Calculated properties

H2 adsorbed on amorphous HfO2 (6.7 OH/nm²) after O-H* + RuCp2 → O-Ru(C5H5)* + CpH (10 Pa gas pressure, 1.19 nm² cell) was studied in transition-state theory on HSE06-D3(BJ)//r2SCAN+rVV10 (remark: not checked against measurements; one patch of a glass that a learned potential made; the reference surface relaxed to a lower form), where its log10 θeq of the intact molecule at 250 °C, neglecting reactions equals -8.6.